Calculated properties

Sc4AsTeSeS [Imma], Imma-type order, 100% pairs of dissimilar atoms
functional: r²SCAN
energy of formation: -1.75 eV/atom

Pt3Re [P63/mmc]
functional: GGA-PBEsol
volume: 14.9 Å³/atom

TiNbSi4 [C2/m], +1.5% biaxial strain in the (001) plane
functional: r²SCAN
volume: 14.9 Å³/atom

CrPd2Ag [P4/mmm]
functional: GGA-PBEsol
elastic constant C12: 112.0 GPa
elastic constant C13: 138.0 GPa
elastic constant C33: 217.8 GPa
elastic constant C44: 103.3 GPa
largest spin moment on one atom: 3.189 μB
orbital moment of the most magnetic element: 0.007 μB